crystal	symmetry	theory	result
LaY2In9	No. 123	r2SCAN	Drude plasma energy ħΩ_p 5.45 eV; rms Fermi velocity ⟨v_F²⟩^(1/2) 7.80 ×10⁵ m/s; ρ_0λ product 14.1 ×10⁻¹⁶ Ω m²; smallest principal plasma frequency 5.40 eV; maximum plasma frequency 5.54 eV; best-axis ρλ 14.1 ×10⁻¹⁶ Ω m²
CoNi2PdAl4	No. 166	r2SCAN	Drude plasma energy ħΩ_p 4.66 eV; rms Fermi velocity ⟨v_F²⟩^(1/2) 5.06 ×10⁵ m/s; ρ_0λ product 13.3 ×10⁻¹⁶ Ω m²; smallest principal plasma frequency 3.66 eV; maximum plasma frequency 5.08 eV; best-axis ρλ 11.4 ×10⁻¹⁶ Ω m²
Sr2CuIn3	No. 8	r2SCAN	Drude plasma energy ħΩ_p 3.41 eV; rms Fermi velocity ⟨v_F²⟩^(1/2) 4.37 ×10⁵ m/s; ρ_0λ product 22.0 ×10⁻¹⁶ Ω m²; smallest principal plasma frequency 2.74 eV; maximum plasma frequency 4.09 eV; best-axis ρλ 16.2 ×10⁻¹⁶ Ω m²
Mg2Ag2In	C2/c	r2SCAN	Drude plasma energy ħΩ_p 6.32 eV; rms Fermi velocity ⟨v_F²⟩^(1/2) 10.8 ×10⁵ m/s; ρ_0λ product 13.8 ×10⁻¹⁶ Ω m²; smallest principal plasma frequency 5.83 eV; maximum plasma frequency 6.71 eV; best-axis ρλ 12.5 ×10⁻¹⁶ Ω m²
TaVW4	No. 123	r2SCAN	Drude plasma energy ħΩ_p 6.34 eV; rms Fermi velocity ⟨v_F²⟩^(1/2) 7.92 ×10⁵ m/s; ρ_0λ product 10.3 ×10⁻¹⁶ Ω m²; smallest principal plasma frequency 5.67 eV; maximum plasma frequency 6.65 eV; best-axis ρλ 9.30 ×10⁻¹⁶ Ω m²
Y8Ge3Te5	R-3m	r2SCAN+rVV10	Drude plasma energy ħΩ_p 3.34 eV; rms Fermi velocity ⟨v_F²⟩^(1/2) 6.88 ×10⁵ m/s; ρ_0λ product 30.9 ×10⁻¹⁶ Ω m²; smallest principal plasma frequency 3.23 eV; maximum plasma frequency 3.39 eV; best-axis ρλ 30.4 ×10⁻¹⁶ Ω m²
Sr3PtCu	No. 11	r2SCAN	Drude plasma energy ħΩ_p 3.00 eV; rms Fermi velocity ⟨v_F²⟩^(1/2) 4.48 ×10⁵ m/s; ρ_0λ product 26.0 ×10⁻¹⁶ Ω m²; smallest principal plasma frequency 2.67 eV; maximum plasma frequency 3.22 eV; best-axis ρλ 23.1 ×10⁻¹⁶ Ω m²
Ba4MgSn3O12	No. 229	r2SCAN	Drude plasma energy ħΩ_p 1.40 eV; rms Fermi velocity ⟨v_F²⟩^(1/2) 1.52 ×10⁵ m/s; ρ_0λ product 42.2 ×10⁻¹⁶ Ω m²; charge-current spin polarization P_j -100 %
SrCaPdCu	No. 38	r2SCAN	Drude plasma energy ħΩ_p 4.02 eV; rms Fermi velocity ⟨v_F²⟩^(1/2) 6.05 ×10⁵ m/s; ρ_0λ product 20.1 ×10⁻¹⁶ Ω m²; smallest principal plasma frequency 3.28 eV; maximum plasma frequency 4.78 eV; best-axis ρλ 15.4 ×10⁻¹⁶ Ω m²
Zr2NiAl	No. 2	r2SCAN	Drude plasma energy ħΩ_p 2.64 eV; rms Fermi velocity ⟨v_F²⟩^(1/2) 2.59 ×10⁵ m/s; ρ_0λ product 19.8 ×10⁻¹⁶ Ω m²; smallest principal plasma frequency 2.21 eV; maximum plasma frequency 3.12 eV; best-axis ρλ 15.3 ×10⁻¹⁶ Ω m²
Ba2IrPtAl4	No. 38	r2SCAN	Drude plasma energy ħΩ_p 3.53 eV; rms Fermi velocity ⟨v_F²⟩^(1/2) 4.56 ×10⁵ m/s; ρ_0λ product 19.8 ×10⁻¹⁶ Ω m²; smallest principal plasma frequency 2.26 eV; maximum plasma frequency 4.31 eV; best-axis ρλ 13.1 ×10⁻¹⁶ Ω m²
Sn3SbSe2	No. 62	r2SCAN+rVV10	Drude plasma energy ħΩ_p 3.48 eV; rms Fermi velocity ⟨v_F²⟩^(1/2) 5.90 ×10⁵ m/s; ρ_0λ product 26.5 ×10⁻¹⁶ Ω m²; smallest principal plasma frequency 2.61 eV; maximum plasma frequency 4.20 eV; best-axis ρλ 20.6 ×10⁻¹⁶ Ω m²
NiCu5Au4	No. 123	r2SCAN	Drude plasma energy ħΩ_p 6.72 eV; rms Fermi velocity ⟨v_F²⟩^(1/2) 8.78 ×10⁵ m/s; ρ_0λ product 9.95 ×10⁻¹⁶ Ω m²; smallest principal plasma frequency 6.56 eV; maximum plasma frequency 6.80 eV; best-axis ρλ 9.44 ×10⁻¹⁶ Ω m²
RuIr2	P-3m1	r2SCAN	Drude plasma energy ħΩ_p 9.53 eV; rms Fermi velocity ⟨v_F²⟩^(1/2) 7.25 ×10⁵ m/s; ρ_0λ product 4.21 ×10⁻¹⁶ Ω m²; smallest principal plasma frequency 8.34 eV; maximum plasma frequency 10.07 eV; best-axis ρλ 3.78 ×10⁻¹⁶ Ω m²
Cu4Se3	No. 227	r2SCAN	Drude plasma energy ħΩ_p 2.03 eV; rms Fermi velocity ⟨v_F²⟩^(1/2) 3.74 ×10⁵ m/s; ρ_0λ product 47.4 ×10⁻¹⁶ Ω m²
Cr4As3	No. 8	r2SCAN	Drude plasma energy ħΩ_p 1.29 eV; rms Fermi velocity ⟨v_F²⟩^(1/2) 1.72 ×10⁵ m/s; ρ_0λ product 61.6 ×10⁻¹⁶ Ω m²; smallest principal plasma frequency 0.81 eV; maximum plasma frequency 1.90 eV; best-axis ρλ 32.4 ×10⁻¹⁶ Ω m²
VRh4Zn2Ga	P4/mmm	r2SCAN	Drude plasma energy ħΩ_p 3.09 eV; rms Fermi velocity ⟨v_F²⟩^(1/2) 4.03 ×10⁵ m/s; ρ_0λ product 22.2 ×10⁻¹⁶ Ω m²; smallest principal plasma frequency 2.90 eV; maximum plasma frequency 3.44 eV; best-axis ρλ 17.4 ×10⁻¹⁶ Ω m²
Ti3PtC	Imma	r2SCAN	Drude plasma energy ħΩ_p 2.67 eV; rms Fermi velocity ⟨v_F²⟩^(1/2) 3.50 ×10⁵ m/s; ρ_0λ product 25.3 ×10⁻¹⁶ Ω m²; smallest principal plasma frequency 2.39 eV; maximum plasma frequency 2.82 eV; best-axis ρλ 22.6 ×10⁻¹⁶ Ω m²
SrNi2Rh3	P6/mmm	r2SCAN	Drude plasma energy ħΩ_p 4.56 eV; rms Fermi velocity ⟨v_F²⟩^(1/2) 3.56 ×10⁵ m/s; ρ_0λ product 9.23 ×10⁻¹⁶ Ω m²; smallest principal plasma frequency 3.94 eV; maximum plasma frequency 4.84 eV; best-axis ρλ 8.88 ×10⁻¹⁶ Ω m²
V6GaAl5	No. 71	r2SCAN	Drude plasma energy ħΩ_p 3.00 eV; rms Fermi velocity ⟨v_F²⟩^(1/2) 3.76 ×10⁵ m/s; ρ_0λ product 21.9 ×10⁻¹⁶ Ω m²; smallest principal plasma frequency 2.46 eV; maximum plasma frequency 3.60 eV; best-axis ρλ 15.9 ×10⁻¹⁶ Ω m²
YNi4Al	No. 65	r2SCAN	Drude plasma energy ħΩ_p 3.94 eV; rms Fermi velocity ⟨v_F²⟩^(1/2) 4.09 ×10⁵ m/s; ρ_0λ product 14.0 ×10⁻¹⁶ Ω m²; smallest principal plasma frequency 3.82 eV; maximum plasma frequency 4.10 eV; best-axis ρλ 13.0 ×10⁻¹⁶ Ω m²
Pd7AlGe2	No. 139	r2SCAN	Drude plasma energy ħΩ_p 4.57 eV; rms Fermi velocity ⟨v_F²⟩^(1/2) 6.39 ×10⁵ m/s; ρ_0λ product 16.1 ×10⁻¹⁶ Ω m²; smallest principal plasma frequency 4.22 eV; maximum plasma frequency 5.20 eV; best-axis ρλ 12.1 ×10⁻¹⁶ Ω m²
MgCoSi2	Cmcm	r2SCAN	Drude plasma energy ħΩ_p 4.74 eV; rms Fermi velocity ⟨v_F²⟩^(1/2) 5.93 ×10⁵ m/s; ρ_0λ product 13.9 ×10⁻¹⁶ Ω m²; smallest principal plasma frequency 3.71 eV; maximum plasma frequency 5.48 eV; best-axis ρλ 10.4 ×10⁻¹⁶ Ω m²
Zr3TaC4	No. 65	r2SCAN	Drude plasma energy ħΩ_p 5.22 eV; rms Fermi velocity ⟨v_F²⟩^(1/2) 8.22 ×10⁵ m/s; ρ_0λ product 14.9 ×10⁻¹⁶ Ω m²; smallest principal plasma frequency 5.20 eV; maximum plasma frequency 5.26 eV; best-axis ρλ 14.6 ×10⁻¹⁶ Ω m²
Zr5P2Te4	No. 166	r2SCAN+rVV10	Drude plasma energy ħΩ_p 2.05 eV; rms Fermi velocity ⟨v_F²⟩^(1/2) 3.59 ×10⁵ m/s; ρ_0λ product 50.2 ×10⁻¹⁶ Ω m²; smallest principal plasma frequency 1.00 eV; maximum plasma frequency 2.40 eV; best-axis ρλ 37.4 ×10⁻¹⁶ Ω m²
ZrRhIrIn	No. 119	r2SCAN	Drude plasma energy ħΩ_p 4.78 eV; rms Fermi velocity ⟨v_F²⟩^(1/2) 7.74 ×10⁵ m/s; ρ_0λ product 16.9 ×10⁻¹⁶ Ω m²; smallest principal plasma frequency 1.77 eV; maximum plasma frequency 7.89 eV; best-axis ρλ 6.29 ×10⁻¹⁶ Ω m²
SrNi4Si6	No. 121	r2SCAN	Drude plasma energy ħΩ_p 3.99 eV; rms Fermi velocity ⟨v_F²⟩^(1/2) 5.21 ×10⁵ m/s; ρ_0λ product 17.1 ×10⁻¹⁶ Ω m²; smallest principal plasma frequency 3.01 eV; maximum plasma frequency 4.40 eV; best-axis ρλ 14.6 ×10⁻¹⁶ Ω m²
Mn2Fe5SiB2	P4/mbm	r2SCAN	Drude plasma energy ħΩ_p 2.26 eV; rms Fermi velocity ⟨v_F²⟩^(1/2) 2.52 ×10⁵ m/s; ρ_0λ product 26.5 ×10⁻¹⁶ Ω m²; smallest principal plasma frequency 1.75 eV; maximum plasma frequency 3.03 eV; best-axis ρλ 16.3 ×10⁻¹⁶ Ω m²
YMgNi2In4	No. 38	r2SCAN	Drude plasma energy ħΩ_p 4.22 eV; rms Fermi velocity ⟨v_F²⟩^(1/2) 5.78 ×10⁵ m/s; ρ_0λ product 17.1 ×10⁻¹⁶ Ω m²; smallest principal plasma frequency 3.61 eV; maximum plasma frequency 4.77 eV; best-axis ρλ 14.1 ×10⁻¹⁶ Ω m²
IrOF2	No. 29	r2SCAN+rVV10	Drude plasma energy ħΩ_p 0.97 eV; rms Fermi velocity ⟨v_F²⟩^(1/2) 0.97 ×10⁵ m/s; ρ_0λ product 65.4 ×10⁻¹⁶ Ω m²; smallest principal plasma frequency 0.19 eV; maximum plasma frequency 1.24 eV; best-axis ρλ 42.0 ×10⁻¹⁶ Ω m²
RhAuZn2	No. 139	r2SCAN	Drude plasma energy ħΩ_p 6.73 eV; rms Fermi velocity ⟨v_F²⟩^(1/2) 10.5 ×10⁵ m/s; ρ_0λ product 11.5 ×10⁻¹⁶ Ω m²; smallest principal plasma frequency 5.77 eV; maximum plasma frequency 8.32 eV; best-axis ρλ 7.49 ×10⁻¹⁶ Ω m²
Zr2CoBi	No. 11	r2SCAN	Drude plasma energy ħΩ_p 1.92 eV; rms Fermi velocity ⟨v_F²⟩^(1/2) 2.28 ×10⁵ m/s; ρ_0λ product 32.6 ×10⁻¹⁶ Ω m²; smallest principal plasma frequency 1.64 eV; maximum plasma frequency 2.12 eV; best-axis ρλ 27.0 ×10⁻¹⁶ Ω m²